Simulation summary

gaseous WH3 (name: tungsten trihydride) was studied in ωB97M-V//ωB97X-D3(BJ) (remark: not checked against measurements), where its vertical ionization energy equals 8.61 eV, its vertical electron affinity EA_v equals 0.43 eV, its adiabatic electron affinity equals 0.87 eV and its anion VDE equals 1.49 eV. LaPt in Cmcm (averaged over orientations, single crystal with fully diffuse surfaces) was studied in RPBE + a Boltzmann size-effect model (remark: not checked against measurements; its bulk resistivity comes from a calculation that missed its lab check), where its thin-film resistivity at 295 K and 5 nm thickness equals 30.6 uOhm cm, its thin-film resistivity at 295 K and 10 nm thickness equals 24.1 uOhm cm, its thin-film resistivity at 295 K and 20 nm thickness equals 20.8 uOhm cm and its thin-film resistivity at 295 K and 50 nm thickness equals 19.0 uOhm cm. Within LDA, rutile-type TiO2 with 1 Bi and 1 Ta substituted on the Ti sublattice per 8-formula-unit cell (lowest-energy config. found, stress = 0, SG Cm, ideal rutile axes, a ≤ b) (remark: the same calculation in PBEsol on the r2SCAN+rVV10 structure missed its lab check) is found to have an optical dielectric constant ε_opt (E ∥ a) of 6.79, a b-axis optical permittivity of 6.79 and an optical-frequency dielectric constant for E ∥ c of 8.05. Within optB88-vdW//r²SCAN+rVV10, the reaction [C2H3O2]* + Ru(EtCp)(dmpd) → dmpd* + [C2H3O2]Ru(EtCp)* (Ru(EtCp)(dmpd) = (2,4-dimethylpentadienyl)(ethylcyclopentadienyl)ruthenium) at a full inhibitor layer of acetic acid (bound by AcOH → C2H3O2* + ½ H2; 5.6 per nm²), less one molecule per cell, on bare (100) face of TiN (1.78 nm² surface unit cell) (remark: not checked against measurements; from a constrained structure, not a true saddle) is found to have a transition-state energy referenced to the reactants at infinite separation of 3.07 eV and an activation barrier relative to the adsorbed state of 4.52 eV. Within DD-r²SCAN, Nb at a substitutional site in diamond cubic Si in Fd-3m (most stable configuration of each charge state) is found to have a relaxation volume of the defect with charge 0 of 10.2 Å^3, a lowest (most negative or least positive) strain derivative of the formation energy among defect orientations, (001) biaxial tension, q = 0 of -98 meV/%, a max. slope of formation energy vs. (001) biaxial tensile strain across orientational variants of the defect, charge 0 of -44 meV/%, a strain sensitivity of the defect formation energy under [110] uniaxial tensile stress, signed minimum over orientations (q = 0) of -46 meV/% and a maximum ∂E_form/∂ε over orientations, uniaxial tension along [110] with lateral relaxation, charge state 0 of -21 meV/%. An O atom (bonded to 4 In at 2.09 to 2.48 Å) in a-In-Ga-O (cation ratio In:Ga = 3:1) (melt-quench model no. 4, without defects) was studied in r²SCAN with semicore states (remark: such values missed their lab check; a learned potential made the glass), where its oxygen-17 quadrupolar coupling C_Q equals 3.43 MHz. Within r²SCAN-D4//ωB97X-D3(BJ), the pre-reaction adduct in the vapor-phase ligand substitution In(CH3)3 + SiH3N(CH3)2 → In(N(CH3)2)(CH3)2 + SiH3CH3 (singlet spin state) (remark: not checked against measurements) is found to have an enthalpy minus the summed enthalpies of the isolated reactants, all at 298 K of -59.2 kJ mol⁻¹. Within r2SCAN, an O atom (of a hydroxyl; neighbours Zn at 1.94 Å (which has 4 O), Zn at 2.14 Å (5 O), Zn at 2.16 Å (4 O); H at 0.967 Å; 0.97 Å from the defect) at interstitial H (charge +1; as a hydroxyl; nearest metals Zn at 2.5 Å, Zn at 2.6 Å, Zn at 2.6 Å, Zn at 2.9 Å and Zn at 3.0 Å) in In-Ga-Zn oxide (amorphous, 1:1:2 metal atomic ratio) (remark: such values missed their lab check; a learned potential made the glass; includes a lasting rearrangement of the glass) is found to have an oxygen-17 quadrupolar coupling C_Q of -6.62 MHz and an asymmetry η_Q of the quadrupole coupling tensor of 0.46. Within ωB97X-D3(BJ), gaseous MoCpH(CO)⁺ (doublet, cation of: carbonyl(cyclopentadienyl)hydridomolybdenum) is found to have a ZPE correction of 2.769 eV. Within HSE06, a Mg–C defect pair (Mg_Si–C_Si) in α-quartz SiO2 in P3221 (charge -1, spin 1/2, about C1 symmetry, nucleus: O with 1 Si at 1.66 Å, with the most spin) is found to have a smallest-magnitude principal value of the ¹⁷O hyperfine tensor of 95.1 MHz, a principal component of A(¹⁷O) with the second-largest magnitude of 96.8 MHz, a ¹⁷O principal hyperfine coupling constant (largest in magnitude) of -310 MHz and a core correction A_1c to the ¹⁷O Fermi-contact hyperfine coupling of 113 MHz. gas-phase abstraction from SiH2I2 by atomic hydrogen to form SiH2I and HI was studied in ωB97X-D3(BJ), where its S(TS) − S(separated reactants) at 298 K and 1 bar on the doublet spin surface equals -85.0 J/(mol K) and its change in zero-point energy on going from the free reactants to the doublet transition state equals 3.4 kJ mol⁻¹. An O atom (bonded to 1 Ga and 3 Zn; 2.94 Å from the defect) at interstitial H (charge -1; as a hydroxyl; nearest metals Ga at 2.4 Å, Zn at 2.5 Å, Zn at 2.5 Å, Zn at 2.9 Å and Ga at 3.1 Å) in amorphous InGaZnO4 with a low mass density of 5.53 g cm⁻³ was studied in HSE06 on r²SCAN geometries (remark: such values missed their lab check; a learned potential made the glass; it may ionize in a larger cell; metals trap two of the electrons, and in HSE06 such forms are almost never as stable as charge +1; includes a lasting rearrangement of the glass; the sign means little, as η is near 1), where its oxygen-17 quadrupolar coupling C_Q equals -3.09 MHz. MoO2I2(ads) → MoOI2(ads) + O(ads) on the Mo(111) surface was studied in rev-vdW-DF2 (remark: it probably has a faster way to split), where its Mo-O bond length in the transition state (breaking bond) equals 2.89 Å, its magnitude of the imaginary vibrational wavenumber at the saddle point, slab kept rigid equals 97 cm⁻¹, its transition-state net Bader charge of the adsorbate equals -2.14 e and its zero-point energy correction to the forward activation energy equals -0.02 eV. the reaction NH3* → NH2* + H* on Rh(111) precovered with 6.0 N per nm² (1.01 nm² cell) was studied in RPBE//rev-vdW-DF2 (remark: the layer rearranges into a lower form than its reference; the layer has a lower arrangement that the search missed), where its reverse activation barrier from the separately adsorbed products equals 1.06 eV. Within ωB97X-D3(BJ), the pre-reaction adduct in the vapor-phase ligand substitution ScCl3 + SiH3N(CH3)2 → Sc(N(CH3)2)Cl2 + SiH3Cl (singlet spin state) is found to have a d(Sc–Cl) for the bond broken by the reaction of 2.30 Å, a Mayer bond order (MBO) of the Sc–Cl bond cleaved during the reaction of 1.00, a d(Si–N) for the bond broken by the reaction of 1.80 Å, a Mayer bond order (MBO) of the Si–N bond cleaved during the reaction of 0.84, a d(Sc–N) for the bond formed by the reaction of 2.22 Å and a MBO(Sc–N) for the bond formed during the reaction of 0.43. Within transition-state theory on rev-vdW-DF2//r²SCAN+rVV10, the reaction HfCpCl3 → Hf(C5H5)Cl2* + Cl* (HfCpCl3 = trichloro(cyclopentadienyl)hafnium) on amorphous Ta2O5 surface with an OH density of 4.7 nm⁻² (1.27 nm² supercell, gas pressure 10 Pa) (remark: this method missed its lab check on sticking probabilities; includes a surface proton's move; one patch of a glass that a learned potential made; the saddle may be that of another motion; the slab has a lower form) is found to have a log k (base 10, k in s⁻¹) for the surface reaction from the adsorbed state at 250 °C of 2.7. CdHfO3 in its perovskite form (R3c phase, no external stress, a ≤ b ≤ c in pseudocubic notation) was studied in PBEsol, where its unit-cell edge length a equals 3.989 Å, its cell length b equals 3.989 Å, its lattice parameter c equals 3.989 Å and its V/f.u. equals 63.32 Å^3. Within scalar-relativistic CCSD(T), a neutral C atom interacting with a neutral Au atom in vacuum (head-on impact, CM-frame energies, lowest electronic state obtained) (remark: not checked against measurements) is found to have an internuclear separation at closest approach for E = 1 eV of 1.449 Å, an internuclear separation at closest approach for E = 3 eV of 1.386 Å, an internuclear separation at closest approach for E = 10 eV of 1.253 Å, an internuclear separation at closest approach for E = 30 eV of 1.077 Å, an internuclear separation at closest approach for E = 100 eV of 0.857 Å and an internuclear separation at closest approach for E = 300 eV of 0.659 Å. An isolated [2-1-10] nanowire with a diameter of 0.6 nm, made of WC in P-6m2 (longitudinal transport at 300 K, one 8-atom W4C4 unit per period) was studied in r2SCAN (remark: not checked against measurements), where its ballistic Landauer conductance equals 4.00 G₀, its ballistic electrical conductance divided by cross-section area equals 1.08 ×10¹⁵ S/m², its ballistic conductance per unit area normalised by its bulk value equals 4.09 and its conductivity ratio σ/σ_bulk assuming equal, constant relaxation times equals 5.27. Within r²SCAN+rVV10, a polar orthorhombic ZrO2(111) thin film (space group Pca2_1) with rhodium (111) top and bottom electrodes shorted together (6 cation planes thick, fcc Rh strained to fit the film, abrupt single-domain model, polarization counted from cubic fluorite, planes counted from the interface that the polarization points away from) (remark: not checked against measurements) is found to have a DOS(E_F) of cation plane 1 of 0.052 per eV per cation, a DOS(E_F) of cation plane 2 of 0.0029 per eV per cation, a DOS(E_F) of cation plane 3 of 0.00015 per eV per cation, a DOS(E_F) of cation plane 4 of 0.00021 per eV per cation, a DOS(E_F) of cation plane 5 of 0.0037 per eV per cation and a DOS(E_F) of cation plane 6 of 0.069 per eV per cation. Within PBE0-D3(BJ)//ωB97X-D3(BJ), the gas-phase dissociative ionization e⁻ + TaCl(NMe2) → TaCl⁺ + NMe2 + 2 e⁻ (remark: not checked against measurements; a ground state's spin is unsure) is found to have a thermochemical threshold at 0 K of 11.57 eV. the reaction MoCl5(g) + 13/2 SiH2I2(g) → MoSi2(s) + 5/4 SiCl4(g) + 13/4 SiI4(g) + 13/2 H2(g) was studied in optB88-vdW//rev-vdW-DF2 (remark: this method missed its lab check, putting depositions too far uphill), where its ΔE_elec of reaction equals -4.44 eV, its Gibbs free energy of reaction at 200 °C and 1 bar partial pressure of each gas equals -5.57 eV, its Gibbs free energy of reaction at 300 °C and 1 bar partial pressure of each gas equals -5.76 eV and its Gibbs free energy of reaction at 400 °C and 1 bar partial pressure of each gas equals -5.97 eV. the Ir(C2H4)2* fragmentation step giving Ir(C2H4)* + C2H4* on an IrAl(110) slab with an Al/Ir mixed termination was studied in harmonic transition-state theory on r²SCAN+rVV10//rev-vdW-DF2 (remark: the same calculation in rev-vdW-DF2 missed its lab check on barriers), where its lg(k_fwd/s⁻¹) at 200 °C equals 5.6, its lg(k_fwd/s⁻¹) at 300 °C equals 6.9, its lg(k_fwd/s⁻¹) at 400 °C equals 7.8 and its log10 k_b (s⁻¹ per site, unit coverages) at 300 °C equals 4.9. a freestanding ZrO2 membrane with (101) faces and 8 cation layers, derived from the polar oIII polymorph (Pca2_1) (c as polar axis, peroxo groups on both surfaces from 3 additional O per 37 Å² on each) was studied in r²SCAN+rVV10 (remark: not checked against measurements; includes the effect of the field from its faces' net charge), where its excess normal force per unit width per face along the 5.06 Å cell edge (positive in tension) equals -1.83 N/m, its excess stress per surface transverse to the 5.06 Å cell edge (positive values tensile) equals 3.26 N/m and its absolute in-plane excess shear stress per surface parallel to the 5.06 Å cell edge equals 0.49 N/m. Within non-spin-polarized r²SCAN+rVV10//rev-vdW-DF2, the reaction SiHI* → SiI* + H* on CsCl-type RuSi(110) (remark: the same calculation in rev-vdW-DF2 missed its lab check; these minima needn't be the lowest) is found to have an activation barrier of the forward step, referenced to the local minimum just before the saddle point of 0.312 eV and a transition-state energy relative to the local minimum just after it on the reaction path of 0.294 eV. The reaction HfCl4 → HfCl3* + Cl* at a full inhibitor layer of C6H6 (bound by C6H6 → C6H6*; 2.5 per nm²), less one molecule per cell, on bare Ru(0001) (1.57 nm² cell, gas at 10 Pa) was studied in transition-state theory on r²SCAN+rVV10 (remark: not checked against measurements; no saddle was found; the inhibitors move aside, over an unknown barrier; the product can fall back, so it assumes a further step that takes 1 s; the products lie above the transition state; with estimated vibrations), where its log10 of the net turnover frequency in s⁻¹ at 150 °C, neglecting competing reactions equals -5.5, its log10 of the net turnover frequency in s⁻¹ at 250 °C, neglecting competing reactions equals -4.4 and its log10 of the net turnover frequency in s⁻¹ at 350 °C, neglecting competing reactions equals -3.7. Within ωB97M-V//PBE0-D3(BJ), the gas-phase reaction Ir(allyl)(CO)2 → Ir(CO)2 + allyl (remark: not checked against measurements; spin-orbit coupling is treated only roughly) is found to have a bond strength as the dissociation enthalpy at T = 298 K of 324.1 kJ mol⁻¹, a Gibbs free energy change of the reaction at 298 K and 1 bar of 272 kJ mol⁻¹, a Gibbs free energy change of the reaction at 500 K and 1 bar of 236 kJ mol⁻¹ and a Gibbs free energy change of the reaction at 700 K and 1 bar of 201 kJ mol⁻¹. rutile TiO2 ((001) film at -0.5% biaxial strain, space group P42/mnm, the ideal rutile cell's axes a ≤ b) was studied in r²SCAN+rVV10 (remark: this method missed its lab check; r2SCAN+rVV10 missed a lab check of how strain shifts anatase's soft mode; undoped rutile TiO2 comes out much too soft), where its wavenumber of the soft transverse optical phonon polarised along a equals 123 cm⁻¹, its soft-mode frequency along the b axis equals 123 cm⁻¹, its soft TO mode frequency for E ∥ c equals 116 cm⁻¹, its soft-mode fraction of the ionic dielectric constant along a equals 0.98, its soft-mode share of the b-axis lattice permittivity equals 0.98 and its fractional soft-mode contribution to ε_ion along c equals 1. An O atom (bonded to 3 In and 1 Zn at 1.93 to 2.21 Å) in In-Ga-Zn oxide (amorphous, 5:1:3 metal atomic ratio) (melt-quench model no. 1, without defects) was studied in r²SCAN with semicore states (remark: such values missed their lab check; a learned potential made the glass), where its oxygen-17 quadrupolar coupling C_Q equals 2.97 MHz. the aqueous cleavage of the Si-O bond of SiF2-O in the ring SiF2O(SiH2O)4 (a cluster model of SiO2) by OH⁻ (3 further explicit waters, etchant at 1 mol/L, associative path) was studied in ωB97M-V/SMD//B3LYP-D4 (remark: this method missed its lab check; no saddle was found, so a constrained structure stands in for it), where its electronic energy of the first saddle point (Si–O bond making with H transfer) relative to the separated-reactant asymptote equals -31.3 kJ mol⁻¹. O-site vacancy in amorphous quaternary In–Ga–Zn–O, In:Ga:Zn = 4:2:3 (sample #6 (168 atoms), Fermi level at the CBM, relative to ½O2) was studied in HSE06 (relaxed in HSE06) (remark: a learned potential made the glass; not checked against measurements; corrected for the glass's own relaxation), where its E_f + E_m (lowest formation energy, long-range migration barrier), q = +2 equals 3.31 eV. Within RPBE//rev-vdW-DF2, scission of SiHI* into SiH* and I* on the (011) face of IrSi terminated by Si (axes b < a < c) is found to have a transition-state energy relative to the adsorbed reactant of 0.41 eV.